Computed values

compound; functional; min. optical phonon freq. at Γ (imag. as negative) [1/cm]
hexagonal caesium magnesium chloride; PET-OMAD-S (machine-learned potential); 30.31